Calculated properties

Cu replacing Si in 4H-silicon carbide (polytype 4H, site Si_h, q = -2, unpaired electrons: 1, carrier scattering excluded, direction-averaged) was studied in HSE06 (partly with r2SCAN force constants) + T-matrix and Boltzmann transport (remark: the same calculation in r2SCAN missed its lab check on dopants that give free carriers; the defect's scattering is probably a little low; leaves out scattering by the defect's spin or reorientation; rough, as its electronic state depends on the k-points), where its lattice thermal conductivity at 300 K (1e17 defects/cm³) equals 467 W/(m K), its lattice thermal conductivity at 300 K (1e18 defects/cm³) equals 435 W/(m K), its lattice thermal conductivity at 300 K (1e19 defects/cm³) equals 322 W/(m K) and its lattice thermal conductivity at 300 K (1e20 defects/cm³) equals 161 W/(m K).